{"formula": "[Hf(C2H5NO2)(OH)2(H2O)3]²⁺ in aqueous solution", "case": "pentagonal bipyramidal, singlet, ligand bound by 2 carboxyl O, protonated at amine N; ligand, in any protonation state: glycinate", "xc": "B3LYP-D4/C-PCM with 12 explicit outer waters", "average Hf–O bond distance for coordinated carboxy groups [Å]": 2.317, "average Hf–O(hydroxide) bond length [Å]": 2.028, "mean Hf–O(water) bond distance [Å]": 2.220, "number of hydrogen bonds donated to outer-sphere water molecules": 9, "n_HB accepted from outer-shell waters": 3}
{"formula": "reaction I2* → 2 I* on Ru/Si-terminated CsCl-type RuSi(110)", "xc": "rev-vdW-DF2", "remark": "this method missed its lab check; no saddle, as the path falls straight to the products; a reactant or product has no intact minimum", "highest energy on the proposed pathway, relative to the vapour-phase reactant [eV]": -2.09}
{"formula": "alpha-cristobalite SiO2 (101) surface carrying 4.9 × 10¹⁴ single silanols/cm²", "case": "band of the skeletal bend at CH bonded to two C and Hf (the lower in wavenumber of 2 such; 2 modes per cell) at the reacting site after the step O-Hf(C5H5)(NMe2)2* → O-HfH(C5H5)(NMe2)* + MeN=CH2 (earlier: HfCp(NMe2)3 binds at O-H and loses NMe2 as HNMe2), A_cell = 1.6 nm²", "xc": "r2SCAN+rVV10", "remark": "not checked against measurements; the product may have lower forms", "surface-normal component of the infrared intensity per cell [km/mol]": 0.2}
{"formula": "amorphous InGaZnO_x (In/Ga/Zn molar ratio 2/2/1)", "case": "O atom (neighbours Ga at 1.83 Å (which has 4 O), In at 2.20 Å (6 O), In at 2.27 Å (6 O); H at 2.10 Å; 2.1 Å from the defect) at interstitial H (charge 0; as H on metal; nearest metals In at 2.3 Å, Ga at 2.3 Å, In at 2.4 Å, Ga at 2.4 Å and Ga at 2.9 Å)", "xc": "LAK on r2SCAN geometries", "remark": "a learned potential made the glass; this form is never the stable one in HSE06", "¹⁷O a_iso [MHz]": -68.0, "principal value of A(¹⁷O) with the smallest magnitude [MHz]": -46.0, "¹⁷O hyperfine tensor eigenvalue of second-largest magnitude [MHz]": -46.0, "¹⁷O HFC tensor principal value of greatest magnitude [MHz]": -112}